{"compound": "(GdxLa1−x)2CuO4 (x = 0.25)", "space_group": "I4/mmm, No. 139", "system": "random solid solution", "method": "r2SCAN meta-GGA", "heat of mixing [meV atom⁻¹]": 5.8, "alloy interaction parameter [eV per shared site]": 0.107, "net spin magnetization [μ_B/atom]": 0.00, "calculated density [g/cm³]": 7.04, "relative volume deviation from Vegard's law [%]": 0.1}